Computed values

Formula	Space group	System	Method	Remark	Result
ScIn2AlN4	P2/m	-	r2SCAN	-	bulk modulus 209 GPa
ClCsF2	C2/m, #12	-	HSE06+BSE	-	ground-state direct-exciton binding energy 4.860 eV
NiPt3Cu8 intermetallic	P-3m1, #164	-	HSE06	-	heat of formation -0.1 eV/atom
Na2O6TeTi	R3, #146	-2.4% biaxial strain in (0001), no Poisson relaxation	MACE-MPA-0 (machine-learned potential)	-	lowest ω_opt(Γ) (< 0 if imaginary) 147.2 cm-1
ordered Mg0.5Cd0.5F2	I41md, #109	-	r2SCAN	-	cell volume per atom 13 Å³/atom
CdCu2SSeSiTe2	Cm, #8	+3.6% [100]/[010] shear strain	LDA	-	energy difference ΔE with respect to the unstrained lattice 1.462 meV atom⁻¹; shear stress component 0.564 GPa
FSY	Pnma, #62	-	DD-r²SCANH	-	calculated bandgap energy 4.7 eV
SSeTeZn3	Imm2, #44	-	PET-OMat-S (machine-learned potential)	-	lowest ω_opt(Γ) (< 0 if imaginary) 53.45 cm-1; lattice thermal conductivity at 300 K, averaged over x, y and z 9.111 W/(m·K); orientation-averaged phonon thermal conductivity at 300 K for isotopically pure material 9.418 W/(m·K)
calcium tin telluride (CaSn2Te3)	P-3m1, #164	-	PBEsol	-	cell volume per atom 32 Å³/atom
ordered Sn0.25Ge0.5Si0.25O2	P-4, #81	-	r²SCAN+D3(BJ)-ATM	without LO-TO splitting	maximum zone-center phonon frequency (no LO-TO splitting) 1019 cm-1
Cu2InAlO4	P2/m	-	PBEsol	-	electron effective mass 0.57 m₀
LaScNi2Al4 intermetallic	Amm2, #38	-	PBEsol	-	heat of formation -0.6 eV/atom
Zr3STe5	P3m1	-	rVV10	without LO-TO splitting	maximum zone-center phonon frequency (no LO-TO splitting) 261 cm-1
Au4Mg3In5 intermetallic	P-43m, #215	-	r2SCAN	-	heat of formation -0.4 eV/atom
aluminum platinum silicide (AlPt2Si2)	C2/m, #12	-	MACE-MPA-0 (machine-learned potential)	-	heat of formation -0.6 eV/atom
AsGaInN	Pmn21, #31	-	WC	-	cell volume per atom 19 Å³/atom